DFT results

gas-phase reaction SiMe3(NHEt) → SiMe3(NH2) + C2H4; transition-state theory on r2SCAN-D4//PBE0-D3(BJ) (remark: not checked against measurements); log10 of the high-pressure rate constant in s⁻¹ (200 °C) -17.6; log10 of the high-pressure rate constant in s⁻¹ (300 °C) -12.2; log10 of the high-pressure rate constant in s⁻¹ (400 °C) -8.4
gas-phase reaction Zn(vinyl)2 → ZnH(vinyl) + C2H2; transition-state theory on PBE0-D3(BJ) (remark: not checked against measurements); log10 of the high-pressure rate constant in s⁻¹ (200 °C) -13.3; log10 of the high-pressure rate constant in s⁻¹ (300 °C) -8.6; log10 of the high-pressure rate constant in s⁻¹ (400 °C) -5.3
gas-phase reaction Ge(nPr)4 → GeH(nPr)3 + propene; transition-state theory on ωB97M(2)//PBE0-D3(BJ) (remark: not checked against measurements); log10 of the high-pressure rate constant in s⁻¹ (200 °C) -26.9; log10 of the high-pressure rate constant in s⁻¹ (300 °C) -19.7; log10 of the high-pressure rate constant in s⁻¹ (400 °C) -14.6
gas-phase reaction BiH2(OSiMe3) → BiH + SiMe3(OH); transition-state theory on CCSD(T)//PBE0-D3(BJ) (remark: not checked against measurements; the products need a change of spin); log10 of the high-pressure rate constant in s⁻¹ (200 °C) -4.1; log10 of the high-pressure rate constant in s⁻¹ (300 °C) -1.1; log10 of the high-pressure rate constant in s⁻¹ (400 °C) 1.1
gas-phase reaction TiHI3 → TiI2 + HI; transition-state theory on r2SCAN-D4//PBE0-D3(BJ) (remark: not checked against measurements; the saddle lies below the separated products; the functionals disagree widely; the program warned about an electronic state; the products need a change of spin); log10 of the high-pressure rate constant in s⁻¹ (200 °C) -9.7; log10 of the high-pressure rate constant in s⁻¹ (300 °C) -5.5; log10 of the high-pressure rate constant in s⁻¹ (400 °C) -2.5
gas-phase reaction BMe2(NHEt) → BHMe2 + HN=CHMe; transition-state theory on ωB97M(2)//PBE0-D3(BJ) (remark: not checked against measurements); log10 of the high-pressure rate constant in s⁻¹ (200 °C) -13.3; log10 of the high-pressure rate constant in s⁻¹ (300 °C) -8.7; log10 of the high-pressure rate constant in s⁻¹ (400 °C) -5.5
gas-phase reaction P(NEtMe)3 → P(NHMe)(NEtMe)2 + C2H4; transition-state theory on r2SCAN-D4//PBE0-D3(BJ) (remark: not checked against measurements); log10 of the high-pressure rate constant in s⁻¹ (200 °C) -16.3; log10 of the high-pressure rate constant in s⁻¹ (300 °C) -11.2; log10 of the high-pressure rate constant in s⁻¹ (400 °C) -7.5
gas-phase reaction SeH(hmds) → Se + SiMe3(NHSiMe3), hmds: bis(trimethylsilyl)amido; transition-state theory on r2SCAN-D4//PBE0-D3(BJ) (remark: not checked against measurements; the products need a change of spin); log10 of the high-pressure rate constant in s⁻¹ (200 °C) -1.6; log10 of the high-pressure rate constant in s⁻¹ (300 °C) 0.9; log10 of the high-pressure rate constant in s⁻¹ (400 °C) 2.7
gas-phase reaction Sn(iPr)(NMe2)3 → SnH(iPr)(NMe2)2 + MeN=CH2; transition-state theory on ωB97M(2)//PBE0-D3(BJ) (remark: not checked against measurements); log10 of the high-pressure rate constant in s⁻¹ (200 °C) -13.7; log10 of the high-pressure rate constant in s⁻¹ (300 °C) -8.9; log10 of the high-pressure rate constant in s⁻¹ (400 °C) -5.6
gas-phase reaction Zr(OMe)3(OiPr) → ZrH(OMe)3 + Me2CO; transition-state theory on CCSD(T)//ωB97M-V (remark: not checked against measurements; the saddle lies below the separated products); log10 of the high-pressure rate constant in s⁻¹ (200 °C) -8.5; log10 of the high-pressure rate constant in s⁻¹ (300 °C) -4.7; log10 of the high-pressure rate constant in s⁻¹ (400 °C) -2.0
gas-phase reaction TaCl4(OEt) → TaHCl4 + MeCHO; transition-state theory on PBE0-D3(BJ) (remark: not checked against measurements; the saddle lies below the separated products); log10 of the high-pressure rate constant in s⁻¹ (200 °C) -7.7; log10 of the high-pressure rate constant in s⁻¹ (300 °C) -4.0; log10 of the high-pressure rate constant in s⁻¹ (400 °C) -1.4
gas-phase reaction GeH3(hmds) → GeH2 + SiMe3(NHSiMe3), hmds: bis(trimethylsilyl)amido; transition-state theory on ωB97M-V//PBE0-D3(BJ) (remark: not checked against measurements); log10 of the high-pressure rate constant in s⁻¹ (200 °C) -12.3; log10 of the high-pressure rate constant in s⁻¹ (300 °C) -7.8; log10 of the high-pressure rate constant in s⁻¹ (400 °C) -4.7